Bi2AsSeS [C2/m] by SevenNet-l3i5 (machine-learned potential) => polycrystalline shear wave velocity 1.132 km s⁻¹, Debye characteristic temperature from elastic data 122.7 K
Al₄Co₆NbTa [No. 139] by PET-OMat-S (machine-learned potential) => polycrystalline shear wave velocity 3.422 km s⁻¹, Debye characteristic temperature from elastic data 489.9 K
GaAl₂InP₂Sb₂ [No. 6] by PBEsol => polycrystalline shear wave velocity 2.701 km s⁻¹, Debye characteristic temperature from elastic data 304.1 K
IrCdRbBr₄Cl₂ [No. 5] by HISS => polycrystalline shear wave velocity 1.251 km s⁻¹, Debye characteristic temperature from elastic data 130.1 K